DFT results

Mg3PtO2(BO3)2 in C2/m, (100) surface, ending in O over Mg, O and B, from the bulk band edges; r2SCAN meta-GGA; EA 3.90 eV
GaRuF6(11-20) surface in #148, terminated by 2 F over F, from the bulk band edges; HSE06 hybrid DFT; EA 5.83 eV
In2O(PO4) in #2, (01-1) face, terminated by O over O, from the bulk band edges; HSE06 hybrid DFT; EA 3.83 eV
Zn2SnGeN4(001) surface in #82, terminated by Sn (out of ZnSn) over 2 N, from the bulk band edges; r2SCAN meta-GGA; EA 4.19 eV
CuAlTeSe(010) surface in #9, terminated by AlTeSe over Cu, from the bulk band edges; r2SCAN meta-GGA; EA 3.58 eV
La3MoN5(100) surface in #140, terminated by La over 2 N, from the bulk band edges; HSE06 hybrid DFT; EA 0.62 eV
Ga2Ge2O7 in P21/c, (100) surface, ending in O over Ga, from the bulk band edges; HSE06 hybrid DFT; EA 5.31 eV
RbIn3S5(001) surface in #10, terminated by half a plane of Rb over S, from the bulk band edges; r2SCAN+rVV10; EA 3.76 eV
Cu3VSeS3(02-21) surface in #160, terminated by V over 2 S, from the bulk band edges; HSE06 hybrid DFT; EA 2.56 eV
Cd2BeO3(110) surface in #36, terminated by O over CdBeO, from the bulk band edges; r2SCAN meta-GGA; EA 5.15 eV
CaSnO3 in Cmcm, (130) surface, ending in CaO over 2 O, from the bulk band edges; HSE06 hybrid DFT; EA 1.77 eV
Ag3In(PO4)2(112) surface in #12, terminated by O over O, O and O, from the bulk band edges; HSE06 hybrid DFT; EA 3.90 eV